DFT results

Task: estimate the PBEsol result for TaVCo (space group Ima2, No. 46).
Answer: formation energy -0.16 eV per atom

Task: estimate the MACE-MPA-0 (machine-learned potential) result for Cd substituting for In (site 2 of 2) in In3Ga5Sb8 (space group P-4m2) (1 in 6).
Answer: substitutional energy 0.20 eV

Task: estimate the r²SCAN-L result for Zn incorporated on the Fe sublattice (site 3 of 4) in Fe$_7$Co$_5$Pd$_2$ (space group P4/mmm, No. 123) (14.3% Zn).
Answer: density of states N(E) averaged over approximately E$_F$ ± 0.4 eV 0.627 states/eV per atom, DOS spin polarization near E$_F$ -57.93 %, net magnetic moment of the simulation cell (spin only) 25.76 μ_B and largest atomic spin magnetic moment 2.935 μ_B

Task: estimate the optB88-vdW result for YCo$_2$AlC (space group Cmcm, No. 63).
Answer: density of states N(E) averaged over approximately E$_F$ ± 0.4 eV 0.626 states/eV per atom

Task: estimate the PBEsol result for the (0001) surface of Fe3Pt (space group R-3m) (5.2 Å film).
Answer: density of states N(E) averaged over approximately E$_F$ ± 0.2 eV 0.877 states/eV per atom, DOS spin polarization near E$_F$ -41.49 % and largest atomic spin magnetic moment 2.932 μ_B

Task: estimate the PBEsol result for Si incorporated on the C sublattice (next to 3 Ta and 3 V) in TaNbVC$_2$ (space group R3m, No. 160) (1 in 14).
Answer: substitutional energy 2.82 eV

Q: What does HSE06 give for Hg incorporated on the In sublattice (4-fold site) in MgLa$_2$Zn$_4$In$_3$ (space group C222, No. 21) (1 in 9)?
A: The substitutional energy is 0.30 eV.

Q: What does optB88-vdW give for neutral Li on the Si site in NaLiSiH$_6$ (space group P312, No. 149) (72-atom cell) (remark: doubtful)?
A: The net magnetic moment of the simulation cell (spin only) is 0.002 μ_B and the largest atomic spin magnetic moment is 0.000 μ_B.

Task: estimate the HSE06 result for BaSrMg4Ti4O14 (space group Cm).
Answer: volume per atom 11.5 Å3/atom

Task: estimate the PBEsol result for CoNiCu2 (space group P2/m).
Answer: lattice constant a 4.298 Å, b lattice parameter 2.453 Å, c-axis lattice parameter 4.365 Å and conventional unit-cell parameter β 109.8 deg

Q: What does BEEF-vdW give for Ni incorporated on the Au sublattice (4-fold site) in BaAu$_2$GaSi (space group Cmme, No. 67) (1 in 12) (remark: doubtful: it includes the strain energy of another functional's geometry)?
A: The substitutional energy is 0.11 eV.

Q: What does HSE03+SOC give for Ta$_2$Mo$_2$CN(10$\bar{1}$0) (space group P$\bar{3}$m1, No. 164) (13.4 Å film)?
A: The calculated E$_g$ is 0.00 eV.

Q: What does r2SCAN give for Nb incorporated on the vanadium sublattice in palmierite-type strontium orthovanadate (1 in 4)?
A: The lattice constant a is 5.691 Å, the c-axis lattice parameter is 20.11 Å, the average distance from the dopant site to its 4 nearest neighbors is 1.834 Å and the per-atom volume change ΔV/V$_0$ is 2.914 %.

Q: What does PET-OMat-S (machine-learned potential) give for Cd$_2$Zn$_2$Hg$_2$S$_5$Te (space group P1, No. 1)?
A: The formation energy is -0.48 eV per atom.

Task: estimate the HSE06 result for VH$_4$O$_2$I$_2$ (space group C2/m, No. 12).
Answer: magnetization M 0.33 Bohr magnetons per atom

Q: What does PBEsol give for Zr$_2$TiPt$_4$Si$_4$ (space group Immm, No. 71)?
A: The density of states N(E) averaged over approximately E$_F$ ± 0.4 eV is 0.397 states/eV per atom, the shear modulus (VRH average) is 89.67 GPa, the VRH Young's modulus is 233.8 GPa, the highest phonon frequency at q = 0 for the cell used in the calculation is 470.0 cm⁻¹, the excess enthalpy over a mechanical mixture of Immm Zr$_3$Pt$_4$Si$_4$ and Immm Ti$_3$Pt$_4$Si$_4$ is 44.97 meV per atom and the polycrystalline Poisson's ratio ν (Hill average) is 0.304.

Task: estimate the SevenNet-l3i5 (machine-learned potential) result for Pt incorporated on the Pd sublattice (4-fold site) in Ba$_2$YPd$_3$Sb$_4$ (space group C222, No. 21) (1 in 9).
Answer: substitutional energy 0.04 eV

Task: estimate the PBEsol result for Ag incorporated on the Cu sublattice (site 1 of 2) in ordered CuIn$_{0.5}$Al$_{0.5}$O$_2$ (space group Pmma, No. 51) (1 in 8).
Answer: substitutional energy 0.49 eV

Task: estimate the r2SCAN result for the (001) surface of PdNi2B (space group Cmcm) (13.3 Å film).
Answer: electron work function 4.16 eV

Q: What does MACE-MPA-0 (machine-learned potential) give for VMoIr$_6$ (space group P$\bar{6}$m2, No. 187)?
A: The elastic constant C$_{44}$ is 173.1 GPa and the polycrystalline Poisson's ratio ν (Hill average) is 0.268.

Q: What does SOGGA give for a neutral vacant Ca site (12-fold site) in Ca$_2$La$_2$Ru (space group P4/mmm, No. 123) (30-atom cell, from the pure elements) (remark: doubtful: it includes the strain energy of another functional's geometry)?
A: The defect formation enthalpy ΔH$_f$ is 1.15 eV.

Task: estimate the PBEsol result for ZrIrCu (space group Cmcm, No. 63).
Answer: θ$_D$ from the mean sound velocity 316.6 K

Q: What does r2SCAN give for MgPb$_3$S$_3$Se(0 1 0) (space group Cm, No. 8) (10.2 Å film)?
A: The CBM depth below vacuum is 3.83 eV.

Task: estimate the PBEsol result for BeZnTe$_2$ (space group Cm, No. 8).
Answer: hole effective mass (harmonic mean over directions) 0.274 m0, shear modulus (VRH average) 31.11 GPa, VRH Young's modulus 78.54 GPa, polycrystalline Poisson's ratio ν (Hill average) 0.262 and isotropic aggregate V$_P$ 4.184 km/s